Compound, Case, Functional, Remark, Electromechanical coupling kt² [%]
hexagonal wurtzite ZnS, unstrained, r2SCAN+rVV10, not checked against measurements, 0.4
Mg-doped wurtzite ZnO with Mg on 16.7% of cation sites, "(0001) epitaxial film, +3% biaxial strain, alloy modeled by one Zn40Mg8O48 SQS", DFT-r2SCAN, not checked against measurements, 22.5
Sb-doped wurtzite GaN with Sb on 33.3% of cation sites, "fully relaxed, single Ga32Sb16N48 SQS", DFT-HSE06, not checked against measurements; functionals disagree widely, 14.6
wurtzite AlN with 8.33% Mg and 8.33% Sn on the cation sublattice, "fully relaxed, single Al40Mg4Sn4N48 SQS", DFT-r2SCAN, the same calculation in r2SCAN+rVV10 missed its lab check, 7.8
B-doped wurtzite AlN with B on 16.7% of cation sites, "(0001) epitaxial film, +1% biaxial strain, alloy modeled by one Al40B8N48 SQS", DFT (LDA), the same calculation in r2SCAN+rVV10 missed its lab check, 8.2
wurtzite GaN with 8.33% Mg and 8.33% Hf on the cation sublattice, "(0001) epitaxial film, +2% biaxial strain, alloy modeled by one Ga40Mg4Hf4N48 SQS", r2SCAN+rVV10, not checked against measurements, 7.4
wurtzite AlN with 16.7% Ca and 16.7% Ti on the cation sublattice, "(0001) epitaxial film, +1% biaxial strain, alloy modeled by one Al32Ca8Ti8N48 SQS", DFT (LDA), the same calculation in r2SCAN+rVV10 missed its lab check, 13.7
wurtzite AlN with 4.17% Ga and 4.17% Y on the cation sublattice, "fully relaxed, single Al44Ga2Y2N48 SQS", DFT-r2SCAN, the same calculation in r2SCAN+rVV10 missed its lab check, 6.8